Crystal, System, Functional, Remark, Result
amorphous SiO2 surface with an OH density of 4.1 nm⁻², "reaction O-H* + Hf(MeCp)2Me(OMe) → O-Hf(MeCp)2(OMe)* + CH4 (Hf(MeCp)2Me(OMe) = methoxo(methyl)bis(methylcyclopentadienyl)hafnium) at a full inhibitor layer of bis(dimethylamino)dimethylsilane (bound by SiMe2(NMe2)2 + H* → SiC4H12N* + C2H7N; 2.1 per nm²), less one molecule per cell,, 1.45 nm² cell", optB88-vdW//r²SCAN+rVV10, not checked against measurements; one patch of a glass that a learned potential made; the reference layer relaxed to a lower form; the slab has a lower form, "apparent barrier (transition state vs. separated reactants) -0.09 eV; activation barrier from the adsorbed state 1.16 eV; change in transition-state energy on inhibition, inhibited minus uninhibited, most favourable site on each surface 0.97 eV; adsorbed-product state energy with respect to the isolated reactants -2.55 eV; E(separated products) − E(separated reactants) -2.38 eV"
SiF2* → SiF* + F* on Ni/Si-terminated NiSi(111), -, harmonic transition-state theory on rev-vdW-DF2, "this method missed its lab check on barriers; the surface itself rearranges; no saddle, as the path falls straight to the products", "decadic logarithm of the forward rate coefficient in s⁻¹ at 200 °C 8.3; decadic logarithm of the forward rate coefficient in s⁻¹ at 300 °C 8.9; decadic logarithm of the forward rate coefficient in s⁻¹ at 400 °C 9.4; log10 of the reverse rate constant in s⁻¹ at 300 °C, per site at unit coverages 3.6; log10 of the reactive sticking probability at 300 °C 0.0"
amorphous RuO2 film on Ru(0001) bearing 3.8 OH/nm² (model of the native oxide on Ru), "reaction O-H* + WF6 → O-WF5* + HF, 1.57 nm² cell, gas at 10 Pa", transition-state theory on rev-vdW-DF2//r²SCAN+rVV10, this method missed its lab check on sticking probabilities; a lower path may exist; includes a rearrangement of the surface; its electronic state is in doubt; one patch of a glass that a learned potential made; other bonds change too; with estimated vibrations, "lg(r_net / s⁻¹) per site, competing pathways excluded, T = 150 °C -0.6; lg(r_net / s⁻¹) per site, competing pathways excluded, T = 250 °C -0.6; lg(r_net / s⁻¹) per site, competing pathways excluded, T = 350 °C -0.5; lg(r_net / s⁻¹) per site, competing pathways excluded, T = 450 °C -0.4"
decomposition of surface-bound CH3C(CH)CH2 to surface-bound CH3C(CH)CH and hydrogen adatom on W(110), -, optB88-vdW//rev-vdW-DF2, the same calculation in rev-vdW-DF2 missed its lab check, activation energy from the adsorbed reactant 0.36 eV